Ge2In2STe4 [No. 8] was studied in SevenNet-l3i5 (machine-learned potential), where its volume equals 30 Å³/atom.
Within MACE-MPA-0 (machine-learned potential), Fe7W [Im-3m] is found to have a volume of 12 Å³/atom.